tetragonal FeTa₃W₂ (P4/mmm), Os substitutional on Fe, 1 in 4
functional: N12
density of states within about 0.4 eV of the Fermi level: 0.670 states/eV per atom
spin polarisation near the Fermi level: 16.99 %
net spin moment of the cell: 1.859 μB
largest spin moment on one atom: 1.007 μB

HfS₂Se₂V, neutral missing vanadium atom in a sheet, 36-atom cell
functional: optPBE-vdW
density of states within about 0.4 eV of the Fermi level: 0.423 states/eV per atom
spin polarisation near the Fermi level: 27.58 %
net spin moment of the cell: 2.739 μB
largest spin moment on one atom: 1.224 μB